{"formula": "H_i in amorphous InGaZnO4 with a low mass density of 5.24 g/cm³", "case": "sample #1, 168 atoms", "xc": "HSE06 (relaxed in HSE06) + transition-state theory with r2SCAN prefactors", "remark": "a learned potential made the glass; the activation energy is too high, to judge by measurements", "log10 of the defect diffusion coefficient in cm²/s at 100 °C, with the Fermi level at the CBM and trapping at charge -1": -19.0, "log10 of the defect diffusion coefficient in cm²/s at 200 °C, with the Fermi level at the CBM and trapping at charge -1": -15.2, "log10 of the defect diffusion coefficient in cm²/s at 300 °C, with the Fermi level at the CBM and trapping at charge -1": -12.7, "log10 of the defect diffusion coefficient in cm²/s at 400 °C, with the Fermi level at the CBM and trapping at charge -1": -10.9}